Calculations on TlNaCdSnS4 (I-4) with vdW-DF-cx (remark: doubtful: it relaxed to a cell whose proportions differ from the given one's by over 8%) yield a lowest optical phonon at the zone centre (negative if imaginary) of -35.23 cm⁻¹.
Calculations on MoCu3 (Pm-3m) with PET-OMat-S (machine-learned potential) (remark: not the ground state) yield a volume of 13.2 Å³ per atom.
With BEEF-vdW, we obtain for Ba2CoGe (Cm) a density of states within about 0.4 eV of the Fermi level of 1.057 states/eV per atom and a spin polarisation near the Fermi level of -10.59 %.
Calculations on Hf2Ru (P4/mmm) with DFT-r2SCAN yield a density of states within about 0.2 eV of the Fermi level of 0.655 states/eV per atom, a Drude plasma energy (mean over directions) of 4.001 eV, a Drude plasma energy (in the basal plane) of 4.381 eV, a Drude plasma energy (along c) of 3.105 eV, a resistivity times mean free path, ρλ (mean over directions) of 14.20 10⁻¹⁶ Ω m² and a resistivity times mean free path, ρλ (in the basal plane) of 12.09 10⁻¹⁶ Ω m².
Calculations on YZrAs (P4/nmm) with DFT-PBEsol (remark: without LO-TO splitting) yield a highest zone-center phonon frequency of 265 cm⁻¹.
Calculations on CuAu2Ag6Sn3 (C2/m) with DFT-HSE06 yield a formation energy of -0.01 eV per atom.
Calculations on B2AsSb (P-4m2) (-1.5% [001] uniaxial strain) with DFT-r2SCAN yield a mean transverse strain of 0.336 %.
With optB88-vdW, we obtain for Al6P3As2Sb (Pmm2) (fixed Ga6P3As2Sb cell) a calculated band gap of 0.85 eV.
Calculations on KLi2F3 (Immm) ((010) in-plane biaxial strain of -1.6%) with DFT-r2SCAN yield a lowest optical phonon at the zone centre (negative if imaginary) of 129.9 cm⁻¹.
With DFT-r2SCAN, we obtain for Mg3Zn3S2Te3Se (Cm) (+2% uniaxial strain along [010], other dimensions held) a lowest optical phonon at the zone centre (negative if imaginary) of 42.53 cm⁻¹, a mean electronic relative permittivity of 5.600 and a long-wavelength refractive index (mean over directions) of 2.366.
Calculations on Mg2Zn3Al (R-3m) with DFT-PBEsol yield a resistivity times mean free path, ρλ (in the basal plane) of 10.67 10⁻¹⁶ Ω m², a resistivity times mean free path, ρλ (along c) of 9.137 10⁻¹⁶ Ω m², a Poisson's ratio (Hill average) of 0.350, a longitudinal speed of sound in a polycrystal of 4.659 km/s, a transverse speed of sound in a polycrystal of 2.239 km/s and an elastic Debye temperature of 293.7 K.
Calculations on Mg3BeS2Se2 (R3m) with HSEsol yield a calculated smallest direct gap of 3.460 eV.
Calculations on La2InGa3Al4 (Amm2) (+0.8% [001] uniaxial strain) with DFT-HSE06 yield a density of states within about 0.2 eV of the Fermi level of 0.441 states/eV per atom, an energy relative to the unstrained cell of 0.308 meV/atom and a uniaxial stress, positive in tension of 0.557 GPa.
With DFT-r2SCAN, we obtain for TaNbMo (Imma) a formation energy of 0.02 eV per atom.
With optB86b-vdW, we obtain for BeZnPb2Sb2As2 (P1) (remark: doubtful: it includes the strain energy of another functional's geometry) a formation energy of 0.07 eV per atom.
Calculations on Ga2AlP2As (I-4m2) (at 1 GPa) with DFT-r2SCAN yield a change in volume of -1.136 %.
With DFT-HSE06, we obtain for Fr6Se2IBr (P-6m2) ((0001) in-plane biaxial strain of -2%) a calculated band gap of 2.26 eV.
Calculations on YO2 (P-1) with r2SCAN+rVV10+SOC yield a density of states within about 0.2 eV of the Fermi level of 0.499 states/eV per atom.
Calculations on VPd2Ni (P4/mmm) with DFT-PBEsol yield an elastic Debye temperature of 420.8 K.
With GLLB-SC, we obtain for MgCaS2 (R-3m) a calculated smallest direct gap of 5.905 eV.
With AM05, we obtain for Na2LiRhH6 (P-3m1) ((0001) in-plane biaxial strain of +1.6%) a volume of 12.2 Å³ per atom.
With DFT-PBEsol, we obtain for TiIrCoAl (F-43m) (on the lattice of HfIrCoAl) a density of states within about 0.2 eV of the Fermi level of 0.368 states/eV per atom, a mean Fermi velocity of 3.474 10⁵ m/s, a spin polarisation near the Fermi level of 91.28 % and a largest spin moment on one atom of 1.025 μB.
With DFT-r2SCAN, we obtain for BaZnIn3 (I4mm) a density of states within about 0.2 eV of the Fermi level of 0.341 states/eV per atom, a Drude plasma energy (mean over directions) of 4.920 eV, a Drude plasma energy (in the basal plane) of 5.351 eV, a resistivity times mean free path, ρλ (mean over directions) of 17.94 10⁻¹⁶ Ω m² and a resistivity times mean free path, ρλ (in the basal plane) of 15.77 10⁻¹⁶ Ω m².
With DFT-r2SCAN, we obtain for Sr2ZnPAs (P2_1/m) a mean electron effective mass of 0.57 electron masses.